Calculated properties

Calculations on wurtzite Al0.75Sc0.25N doped with 8.33% Ga on the cation sites ((0001) thin film under +2% biaxial strain, one quasirandom Al32Sc12Ga4N48 supercell) with r2SCAN+rVV10 yield an effective coordination number of aluminum of 4.0, an average first-shell bond length of Al of 1.917 Å, an effective coordination number of gallium of 4.0, an average first-shell bond length of Ga of 1.970 Å, an effective coordination number of scandium of 4.0 and an average first-shell bond length of Sc of 2.094 Å.
With r2SCAN+rVV10, we obtain for sphalerite-structure Al0.75Sc0.25N:(Ca,Zr) with 2.08 at.% Ca and 2.08 at.% Zr relative to all cations (zero pressure, one Al34Sc12ZrCaN48 SQS) an effective coordination number of aluminum of 4.0, an average first-shell bond length of Al of 1.910 Å, an effective coordination number of scandium of 4.0, an average first-shell bond length of Sc of 2.068 Å, an effective coordination number of calcium of 4.0 and an average first-shell bond length of Ca of 2.229 Å.
Calculations on zinc and tungsten co-doped AlN, hexagonal BN-like polymorph with planarity enforced, 25% and 8.33% of cation sites respectively (zero pressure, one Al32Zn12W4N48 SQS) with r2SCAN+rVV10 (remark: an electronic state is unsure) yield an effective coordination number of aluminum of 4.3, an average first-shell bond length of Al of 1.937 Å, an effective coordination number of tungsten of 4.3, an average first-shell bond length of W of 1.940 Å, an effective coordination number of zinc of 4.4 and an average first-shell bond length of Zn of 2.061 Å.
Calculations on NaCl-type AlN with Dy substituting 8.33% of the cations (zero pressure, one Al44Dy4N48 SQS) with r2SCAN+rVV10 yield an effective coordination number of aluminum of 5.8, an average first-shell bond length of Al of 2.040 Å, an effective coordination number of dysprosium of 6.0, an average first-shell bond length of Dy of 2.244 Å, an effective coordination number of nitrogen of 5.7 and an average first-shell bond length of N of 2.050 Å.
Calculations on zb-Al0.75Sc0.25N:Ti with Ti on 12.5% of cation sites and compensating cation vacancies on 4.17% (zero pressure, one Al28Sc12Ti6N48 SQS) with r2SCAN+rVV10 yield an effective coordination number of aluminum of 4.0, an average first-shell bond length of Al of 1.907 Å, an effective coordination number of scandium of 3.9, an average first-shell bond length of Sc of 2.072 Å, an effective coordination number of titanium of 3.7 and an average first-shell bond length of Ti of 1.903 Å.
With r2SCAN+rVV10, we obtain for Hf0.5Zr0.5O2:(Al,W) in the polar Pca2₁ phase, on 12.5% and 6.25% of cation sites respectively (zero pressure, one Hf13Zr13Al4W2O64 SQS) an effective coordination number of aluminum of 5.1, an average first-shell bond length of Al of 1.928 Å, an effective coordination number of hafnium of 6.3, an average first-shell bond length of Hf of 2.109 Å, an effective coordination number of zirconium of 6.4 and an average first-shell bond length of Zr of 2.130 Å.
Calculations on layered hexagonal (held flat) Al0.75Sc0.25N with P on 8.33% of the anion sites (zero pressure, one Al36Sc12P4N44 SQS) with r2SCAN+rVV10 yield an effective coordination number of aluminum of 4.0, an average first-shell bond length of Al of 1.955 Å, an effective coordination number of scandium of 4.5, an average first-shell bond length of Sc of 2.135 Å, an effective coordination number of nitrogen of 4.1 and an average first-shell bond length of N of 1.982 Å.
With r2SCAN+rVV10, we obtain for rock salt Al0.83Sc0.17N with La on 2.08% of the cation sites (stress-free, one quasi-random Al39Sc8LaN48 cell) an effective coordination number of aluminum of 5.8, an average first-shell bond length of Al of 2.049 Å, an effective coordination number of scandium of 5.8, an average first-shell bond length of Sc of 2.148 Å, an effective coordination number of lanthanum of 5.9 and an average first-shell bond length of La of 2.290 Å.
Calculations on w-Al0.67Sc0.33N:(Hf,C) with Hf substituting 2.08% of cations and C substituting 2.08% of anions (zero pressure, one Al31Sc16HfCN47 SQS) with r2SCAN+rVV10 yield an effective coordination number of aluminum of 4.0, an average first-shell bond length of Al of 1.913 Å, an effective coordination number of scandium of 4.0, an average first-shell bond length of Sc of 2.080 Å, an effective coordination number of hafnium of 4.0 and an average first-shell bond length of Hf of 2.035 Å.
With r2SCAN+rVV10, we obtain for zinc blende Al0.67Sc0.33N with Y on 4.17% of the cation sites (stress-free, one quasi-random Al30Sc16Y2N48 cell) an effective coordination number of aluminum of 4.0, an average first-shell bond length of Al of 1.915 Å, an effective coordination number of scandium of 4.0, an average first-shell bond length of Sc of 2.077 Å, an effective coordination number of yttrium of 4.0 and an average first-shell bond length of Y of 2.197 Å.
With r2SCAN+rVV10, we obtain for wurtzite AlN co-doped with Ca (16.7% of cation sites) and Zr (16.7% of cation sites) (zero pressure, one Al32Ca8Zr8N48 SQS) an effective coordination number of aluminum of 3.9, an average first-shell bond length of Al of 1.911 Å, an effective coordination number of calcium of 4.0, an average first-shell bond length of Ca of 2.281 Å, an effective coordination number of zirconium of 4.0 and an average first-shell bond length of Zr of 2.067 Å.
With r2SCAN+rVV10, we obtain for h-BN-like AlN with 41.7% Gd substitution on the cation sublattice, layers constrained to be planar (zero pressure, one Al28Gd20N48 SQS) an effective coordination number of aluminum of 3.8, an average first-shell bond length of Al of 1.950 Å, an effective coordination number of gadolinium of 4.5, an average first-shell bond length of Gd of 2.298 Å, an effective coordination number of nitrogen of 3.3 and an average first-shell bond length of N of 2.019 Å.